{"compound": "orthorhombic Fe3Co2Ni7", "space_group": "Amm2", "method": "PBEsol", "largest Fe–ligand distance in the first coordination shell [Å]": 2.485}
{"compound": "Fe3Pt2Ni5", "space_group": "C2/m", "system": "+1.5% biaxial strain in the (001) plane", "method": "PBE", "largest Fe–ligand distance in the first coordination shell [Å]": 2.673, "strain along the (001) plane normal [%]": -1.754}